Computed values

## Sc(Me-amd)3 adsorbed on Al/Sc-terminated Al3Sc(111) precovered with 6.9 CH3 per nm², 2.03 nm² cell, Me-amd: N,N'-dimethylacetamidinate
rev-vdW-DF2 results
remark: a rough estimate, and no saddle; the path's top lies elsewhere
energy barrier for the molecule to penetrate the adlayer, relative to the gas phase: 1.11 eV

## adsorbed AlI$_{3}$ on the aluminum-terminated (110) surface of Al$_{3}$Ta already bearing 8.6 CH$_{3}$ per square nanometer, in-plane cell area 1.4 nm²
rev-vdW-DF2 results
remark: the layer has a lower arrangement that the search missed; a rough estimate, and no saddle; the path's top lies elsewhere
energy barrier for the molecule to penetrate the adlayer, relative to the gas phase: 1.99 eV

## Mo((CH3)3CN)2(N(CH3)2)2 adsorbed on Mo(110) precovered with 2.3 (CH3)3CN per nm², in-plane cell area 1.75 nm²
optB88-vdW//rev-vdW-DF2 results
remark: a rough estimate, and no saddle; the path's top lies elsewhere
energy barrier for the molecule to penetrate the adlayer, relative to the gas phase: 0.39 eV

## Al(CH$_{3}$)$_{3}$_ad on the RhAl(110) facet terminated by both Al and Rh and already bearing PF$_{3}$ at a surface density of 3.0 nm⁻², in-plane cell area 1.01 nm²
r²SCAN+rVV10//rev-vdW-DF2 results
remark: a rough estimate, and no saddle
energy barrier for the molecule to penetrate the adlayer, relative to the gas phase: 0.07 eV

## Ir(C$_{2}$H$_{4}$)$_{2}$(2,4-pentanedionate) adsorbed on Ir(211) with a precoverage of 7.7 CO per nm², 1.82 nm² cell, acac: acetylacetonate
r²SCAN+rVV10//rev-vdW-DF2 results
remark: a rough estimate, and no saddle; the path's top lies elsewhere
energy barrier for the molecule to penetrate the adlayer, relative to the gas phase: -0.26 eV

## Ti(N(CH3)2)2Cl2 adsorbed on Al-terminated γ-TiAl(110) precovered with 3.7 CH3CH(CH2)CH3 per nm², 1.37 nm² cell
rev-vdW-DF2 results
remark: may include a further rebuilding of the surface; a rough estimate, and no saddle; the path's top lies elsewhere
energy barrier for the molecule to penetrate the adlayer, relative to the gas phase: 1.66 eV